Simulation summary

crystal; symmetry; theory; high-frequency dielectric constant ε_∞
LuSBr; Pmmn; r2SCAN; 4.44